monoclinic Ga2O3, vacant gallium site, charge -1, spin 1, on the Ga site with 4 O at a mean 1.84 Å, about C2h symmetry, nucleus: Ga with 6 O at 1.92 to 2.09 Å, 1.97 Å from the atom with the most spin, mean of 4 alike by hybrid DFT (HSE06) → quadrupole coupling eQVzz/h of ⁶⁹Ga 12.1 MHz, field-gradient asymmetry η 0.14, net spin on the atom (in its Voronoi cell) -0.006 electrons, net s spin on the atom (in its PAW sphere) -0.005 electrons, net p spin on the atom (in its PAW sphere) -0.007 electrons, net d spin on the atom (in its PAW sphere) 0.002 electrons
wurtzite GaN in P63mc, substitutional oxygen impurity at the nitrogen site adjacent to a vacant gallium site, charge 0, spin 1, about Cs symmetry, nucleus: Ga with 4 N at 1.87 to 1.99 Å, 3.3 Å from the atom with the most spin, mean of 2 alike by DD-PBE0 on HSE06 geometries (remark: the ground state is unsure) → quadrupole coupling eQVzz/h of ⁶⁹Ga -23.6 MHz, net spin on the atom (in its Voronoi cell) -0.002 electrons